GGA-PBEsol predicts that the band of the Si-O stretch of OH bonded to Hf and Si (one mode per cell) at the reacting site before the step O-Hf(NEtMe)(OH)2* + H2O → O-Hf(OH)3* + HNEtMe (earlier: Hf(NEtMe)4 binds at O-H and loses NEtMe as HNEtMe, then H2O replaces the grafted group's NEtMe with OH, releasing HNEtMe (twice)) on α-cristobalite SiO2(101) with 4.9 single silanols per nm² (1.6 nm² cell) (remark: not checked against measurements; rough, from few k-points) has an IR intensity per cell summed over both in-plane directions of 190 km/mol.